Simulation summary

When FeScAlCrTe6 (P21) is calculated with r2SCAN+rVV10, the net magnetic moment μ is 0.00 μB/atom.
We ran DFT (r2SCAN) on CsCoPdAs<sub>2</sub> (I-4m2) and found that its net magnetic moment μ is 0.00 μB/atom.
When Ba<sub>2</sub>La<sub>2</sub>NbAs<sub>5</sub> (P-1) is calculated with DFT (r2SCAN), the net magnetic moment μ is 0.00 μB/atom.
When SrCa<sub>2</sub>BiN<sub>3</sub> (Cmm2) is calculated with DFT (r2SCAN) (remark: the magnetic order is undecided), the net magnetic moment μ is 0.01 μB/atom.
We ran DFT (r2SCAN) on GeNbO (P2<sub>1</sub>/c) (remark: the magnetic order is undecided) and found that its net magnetic moment μ is 0.01 μB/atom.
We ran r2SCAN+rVV10 on AlTiSe<sub>3</sub> (Cmc2<sub>1</sub>) (remark: the magnetic order is undecided) and found that its net magnetic moment μ is 0.20 μB/atom.
When WSi<sub>2</sub>O<sub>7</sub> (P4<sub>2</sub>/mmc) is calculated with r2SCAN+rVV10, the net magnetic moment μ is 0.00 μB/atom.
We ran DFT (r2SCAN) on Hf<sub>3</sub>ReOs<sub>3</sub>Ir<sub>9</sub> (Fm-3m) and found that its net magnetic moment μ is 0.00 μB/atom.